Calculated properties

Within AM05, Nb3MoS5Se3 [Pm] (remark: doubtful) is found to have a N(E) within ~0.4 eV of EF of 0.611 states/eV per atom.